## Mg2ZrS2O2 (Cm)
r2SCAN results
mean distance from O to its 4 nearest neighbours: 2.210 Å
mean distance from S to its 4 nearest neighbours: 2.493 Å

## Nb₂SO₃ (No. 6)
r²SCAN+D3(BJ) results
mean distance from O to its 4 nearest neighbours: 2.173 Å
mean distance from S to its 4 nearest neighbours: 2.532 Å

## Ti₂SO₂ (No. 5)
PBEsol results
mean distance from O to its 4 nearest neighbours: 2.102 Å
mean distance from S to its 4 nearest neighbours: 2.338 Å

## Mg₃O₂Se (No. 9)
HSE06 results
mean distance from O to its 4 nearest neighbours: 2.018 Å